Computed values

Compound, Space group, Method, Remark, Result
CrFeAl, P3m1, DFT-r2SCAN, -, largest local moment 2.81 μB; μ0M 0.17 T; magnitude of the spin polarization at the Fermi level 35 %
Pd2Au2MoTe5, P-1, r2SCAN+rVV10, -, largest local moment 0.67 μB; μ0M 0.00 T; magnitude of the spin polarization at the Fermi level 0.00 %; FM stabilisation energy against the most favourable competing order -9 meV per magnetic atom
CoTi2Se4, C2/m, DFT-PBEsol, -, largest local moment 0.75 μB; μ0M 0.00 T; magnitude of the spin polarization at the Fermi level 0.00 %; FM stabilisation energy against the most favourable competing order -7 meV per magnetic atom
Sr3O2, P4/mmm, DFT-r2SCAN, -, largest local moment 0.05 μB; μ0M 0.00 T; magnitude of the spin polarization at the Fermi level 40 %; FM stabilisation energy against the most favourable competing order 15 meV per magnetic atom
MnAlZrO5, P21/c, r2SCAN+U, -, largest local moment 3.22 μB; μ0M 0.00 T; FM stabilisation energy against the most favourable competing order -20 meV per magnetic atom
LaNdCo2, R3m, DFT-r2SCAN, 4f moments left out, largest local moment 1.64 μB; μ0M 0.00 T; magnitude of the spin polarization at the Fermi level 0.00 %; FM stabilisation energy against the most favourable competing order -4 meV per magnetic atom
Ti2OSe2, P63/m, r2SCAN+rVV10, the magnetic order is undecided, largest local moment 0.39 μB; μ0M 0.00 T; magnitude of the spin polarization at the Fermi level 0.00 %; FM stabilisation energy against the most favourable competing order -4 meV per magnetic atom
FeHfZrS5, C2/m, r2SCAN+rVV10, -, largest local moment 3.54 μB; μ0M 0.00 T; FM stabilisation energy against the most favourable competing order -10 meV per magnetic atom
FeRhBe2, Fm-3m, DFT-PBEsol, the magnetic order is undecided, largest local moment 1.92 μB; μ0M 0.62 T; magnitude of the spin polarization at the Fermi level 82 %; FM stabilisation energy against the most favourable competing order 2 meV per magnetic atom
CuAu2TiSe4, P21/m, r2SCAN+rVV10, the magnetic order is undecided, largest local moment 0.64 μB; μ0M 0.00 T; magnitude of the spin polarization at the Fermi level 0.00 %; FM stabilisation energy against the most favourable competing order -1 meV per magnetic atom
CuVF4, P1, r2SCAN+U, the magnetic order is undecided, largest local moment 1.54 μB; μ0M 0.26 T; magnitude of the spin polarization at the Fermi level 75 %; FM stabilisation energy against the most favourable competing order -4 meV per magnetic atom
CaMo2O4, Fd-3m, r2SCAN+U, -, largest local moment 1.77 μB; μ0M 0.00 T; FM stabilisation energy against the most favourable competing order -81 meV per magnetic atom
Cu2ZnMn(AsO4)2, P1, r2SCAN+U, -, largest local moment 4.06 μB; μ0M 0.00 T; FM stabilisation energy against the most favourable competing order -1 meV per magnetic atom
NdNi2SbO6, P-1, r2SCAN+U+rVV10, 4f moments left out, largest local moment 1.68 μB; μ0M 0.00 T; FM stabilisation energy against the most favourable competing order -19 meV per magnetic atom
Ga2RuO6, Pbcn, DFT-HSE06, the magnetic order is undecided, largest local moment 0.98 μB; μ0M 0.00 T
GdCo, I41/amd, DFT-r2SCAN, -, largest local moment 7.17 μB; μ0M 0.00 T; magnitude of the spin polarization at the Fermi level 0.00 %; FM stabilisation energy against the most favourable competing order -112 meV per magnetic atom